First-principles data

[vdW-DF3-opt1] Ca3PtAl3Sn2(10-10) slab (P-62m, no. 189), t_film = 6.3 Å (remark: doubtful): density of states within about 0.2 eV of the Fermi level = 0.828 states/eV per atom
[DFT-r2SCAN] Y4InSnC2(11-20) slab (P-6m2, no. 187), t_film = 7.1 Å (remark: doubtful): density of states within about 0.2 eV of the Fermi level = 0.583 states/eV per atom
[HSEsol] NbW4Mo (Amm2): density of states within about 0.2 eV of the Fermi level = 0.335 states/eV per atom
[BLYP] RuNi2Cu(11-20) slab (R3m, no. 160), t_film = 3.8 Å (remark: doubtful): density of states within about 0.2 eV of the Fermi level = 1.497 states/eV per atom
[DFT-r2SCAN] Sc3PdO (I4/mcm, no. 140): density of states within about 0.2 eV of the Fermi level = 0.828 states/eV per atom
[r2SCAN+SOC] Ti3MoC3(001) slab (Cmcm, no. 63), t_film = 8.6 Å: density of states within about 0.2 eV of the Fermi level = 0.242 states/eV per atom
[DFT-r2SCAN] LaPdAuAg(11-20) slab (R3m, no. 160), t_film = 4.6 Å: density of states within about 0.2 eV of the Fermi level = 0.425 states/eV per atom
[r2SCAN+rVV10] Pd2NiAu(110) slab (P4/mmm, no. 123), t_film = 7.9 Å: density of states within about 0.2 eV of the Fermi level = 0.701 states/eV per atom, spin polarisation near the Fermi level = -63.62 %, largest spin moment on one atom = 1.286 μB
[DFT-PBEsol] Ta8Au (I4/mmm, no. 139): density of states within about 0.2 eV of the Fermi level = 0.755 states/eV per atom, shear modulus (Hill average) = 75.24 GPa, Young's modulus (Hill average) = 201.9 GPa, elastic constant C11 = 290.6 GPa, elastic constant C12 = 181.3 GPa, elastic constant C13 = 170.6 GPa
[DFT-r2SCAN] Ti2NbC2N(110) slab (I4mm, no. 107), t_film = 13.0 Å: density of states within about 0.2 eV of the Fermi level = 0.353 states/eV per atom
[DFT-r2SCAN] Pd8Al, (001) film, ≈8 Å thick, Al → Ga substitution at the outermost Al sites: density of states within about 0.2 eV of the Fermi level = 1.159 states/eV per atom
[DFT-r2SCAN] SnSeTe(110) slab (C2/m, no. 12), t_film = 11.4 Å: density of states within about 0.2 eV of the Fermi level = 0.309 states/eV per atom
[DFT-r2SCAN] YNi2Ga(10-10) slab (P6_3/mmc, no. 194), t_film = 10.6 Å (remark: doubtful): density of states within about 0.2 eV of the Fermi level = 0.723 states/eV per atom
[DFT-PBEsol] Ag5Al3(11-20) slab (R3m, no. 160), t_film = 7.3 Å: density of states within about 0.2 eV of the Fermi level = 0.306 states/eV per atom
[DFT-HSE06] TiIn2(100) slab (Cmmm, no. 65), t_film = 6.3 Å: density of states within about 0.2 eV of the Fermi level = 0.562 states/eV per atom
[DFT-PBEsol] La2Y3 (R-3m): density of states within about 0.2 eV of the Fermi level = 1.317 states/eV per atom
[DFT (LDA)] LaZnAl(110) slab (C2/m, no. 12), t_film = 7.9 Å: density of states within about 0.2 eV of the Fermi level = 0.832 states/eV per atom
[DFT-r2SCAN] Ti2In2N(11-20) slab (R-3m, no. 166), t_film = 6.2 Å: density of states within about 0.2 eV of the Fermi level = 0.563 states/eV per atom
[r2SCAN+SOC] BaPdZn2 (Cmcm, no. 63): density of states within about 0.2 eV of the Fermi level = 0.456 states/eV per atom
[DFT-HSE06] La2AuCu (Pmn2_1, no. 31): density of states within about 0.2 eV of the Fermi level = 0.493 states/eV per atom
[DFT (LDA)] Au5AgZn4 (P4/mmm, no. 123): density of states within about 0.2 eV of the Fermi level = 0.246 states/eV per atom
[DFT-r2SCAN] Ba2IrO4 (I4/mmm), (001) surface, 19.8 Å film: density of states within about 0.2 eV of the Fermi level = 0.521 states/eV per atom
[DFT-PBEsol] half-Heusler YbPtSb: density of states within about 0.2 eV of the Fermi level = 5.808 states/eV per atom, mean Fermi velocity = 0.532 10⁵ m/s
[DFT-r2SCAN] Eu2PBr (R-3m), (10-10) surface, 7.3 Å film: density of states within about 0.2 eV of the Fermi level = 1.277 states/eV per atom, spin polarisation near the Fermi level = 100 %, largest spin moment on one atom = 6.652 μB
[vdW-DF2] Ta5Mo2, (001) film, ~14 Å slab cut parallel to the {310} planes of the cubic parent structure: density of states within about 0.2 eV of the Fermi level = 0.864 states/eV per atom
[DFT-PBEsol] Nb4V2C3, (10-10) film, approximately 9 Å in thickness, {11-20}-oriented in the parent hexagonal frame, hafnium in place of the outermost niobium: density of states within about 0.2 eV of the Fermi level = 0.699 states/eV per atom
[optB88-vdW] MgPd4Sn2(0001) slab (R-3m, no. 166), t_film = 14.5 Å: density of states within about 0.2 eV of the Fermi level = 0.487 states/eV per atom
[DFT-r2SCAN] Sr2FeAuO6(11-20) slab (R-3, no. 148), t_film = 11.2 Å (remark: not the ground state): density of states within about 0.2 eV of the Fermi level = 0.252 states/eV per atom, spin polarisation near the Fermi level = 34.67 %, largest spin moment on one atom = 3.127 μB
[DFT-HSE06] Nb3W4Mo4, (100) film, approximately 14 Å thick, indexed in the ordered unit cell, with Co on the outermost W sites: density of states within about 0.2 eV of the Fermi level = 0.486 states/eV per atom, spin polarisation near the Fermi level = -2.07 %, largest spin moment on one atom = 1.988 μB
[MS0] Ca3YHf2As6 (C2/m), (010) surface, 11.9 Å film: density of states within about 0.2 eV of the Fermi level = 0.322 states/eV per atom
[DFT-r2SCAN] AgGa4Al3(010) slab (C2/m, no. 12), t_film = 5.8 Å: density of states within about 0.2 eV of the Fermi level = 0.357 states/eV per atom
[DFT-HSE06] LaCuZnGa2(100) slab (I-4m2, no. 119), t_film = 8.5 Å: density of states within about 0.2 eV of the Fermi level = 0.474 states/eV per atom